{"formula": "Ti3SeTe5", "sg": "P3m1", "xc": "HSE06+D3(BJ)", "DOS within ~0.2 eV of EF [states/eV per atom]": 0.255}